First-principles data

Compound; Space group; Method; Result
trigonal SrFeRhO6; P312, trigonal; HSE; "maximum absolute site-projected moment within Fe spheres 2.69 Bohr magnetons; maximum absolute site-projected moment within Rh spheres 0.96 Bohr magnetons; maximum absolute site-projected moment within O spheres 0.11 Bohr magnetons"
trigonal CsMnSbCl6; P312, trigonal; HSE; maximum absolute site-projected moment within Mn spheres 4.51 Bohr magnetons
TlCeCu2F8; I422; HSE; "maximum absolute site-projected moment within Ce spheres 0.93 Bohr magnetons; maximum absolute site-projected moment within Cu spheres 0.81 Bohr magnetons"
tetragonal Rb2WBr2F4; I4/mmm, tetragonal; HSE; maximum absolute site-projected moment within W spheres 0.87 Bohr magnetons
KMoF4; P-1; HSE; maximum absolute site-projected moment within Mo spheres 1.71 Bohr magnetons
monoclinic K2MnI2Cl2; C2/m, monoclinic; HSE; maximum absolute site-projected moment within Mn spheres 4.38 Bohr magnetons
rhombohedral KCr(CO3)2; R-3, rhombohedral; HSE; maximum absolute site-projected moment within Cr spheres 2.48 Bohr magnetons
monoclinic MnAlW2O8; Pc, monoclinic; HSE; "maximum absolute site-projected moment within Mn spheres 4.07 Bohr magnetons; maximum absolute site-projected moment within W spheres 0.36 Bohr magnetons"
rhombohedral Ba2MnTiO6; R-3m, rhombohedral; HSE; maximum absolute site-projected moment within Mn spheres 2.67 Bohr magnetons
CsKAgF6; C2; HSE; "maximum absolute site-projected moment within Ag spheres 0.38 Bohr magnetons; maximum absolute site-projected moment within F spheres 0.24 Bohr magnetons"
monoclinic Zn(O2)F2; P2/c, monoclinic; HSE; maximum absolute site-projected moment within O spheres 0.56 Bohr magnetons
monoclinic Ba6IrS2Br3; C2/m, monoclinic; HSE; maximum absolute site-projected moment within Ir spheres 0.13 Bohr magnetons
LiUGeO5; C2/c; HSE; maximum absolute site-projected moment within U spheres 0.88 Bohr magnetons
orthorhombic KYbFeO3; Cmcm, orthorhombic; HSE; "maximum absolute site-projected moment within Fe spheres 3.14 Bohr magnetons; maximum absolute site-projected moment within Yb spheres 0.97 Bohr magnetons; maximum absolute site-projected moment within O spheres 0.14 Bohr magnetons"
monoclinic Sr2MnTaO6; C2/m, monoclinic; HSE; maximum absolute site-projected moment within Mn spheres 3.32 Bohr magnetons
MnRuO4; I41md; HSE; "maximum absolute site-projected moment within Mn spheres 2.76 Bohr magnetons; maximum absolute site-projected moment within Ru spheres 1.12 Bohr magnetons"
orthorhombic Rb2LiCoO4; Fddd, orthorhombic; HSE; "maximum absolute site-projected moment within Co spheres 2.39 Bohr magnetons; maximum absolute site-projected moment within O spheres 0.30 Bohr magnetons"
K3TiBr6; P21/c; HSE; maximum absolute site-projected moment within Ti spheres 0.87 Bohr magnetons
triclinic Ca8Fe5Al3O20; P1, triclinic; HSE; "maximum absolute site-projected moment within Fe spheres 3.97 Bohr magnetons; maximum absolute site-projected moment within O spheres 0.18 Bohr magnetons"
monoclinic Cu3O2(SO4); P21, monoclinic; HSE; maximum absolute site-projected moment within Cu spheres 0.71 Bohr magnetons
cubic TaNi3S4; P-43m, cubic; HSE; maximum absolute site-projected moment within Ni spheres 0.94 Bohr magnetons
SrIrF6; R-3; HSE; maximum absolute site-projected moment within Ir spheres 0.55 Bohr magnetons
orthorhombic FeBr2Cl; Imm2, orthorhombic; HSE; "maximum absolute site-projected moment within Fe spheres 3.88 Bohr magnetons; maximum absolute site-projected moment within Cl spheres 0.20 Bohr magnetons; maximum absolute site-projected moment within Br spheres 0.19 Bohr magnetons"
orthorhombic CaYMn2O6; Pmc21, orthorhombic; HSE; maximum absolute site-projected moment within Mn spheres 3.11 Bohr magnetons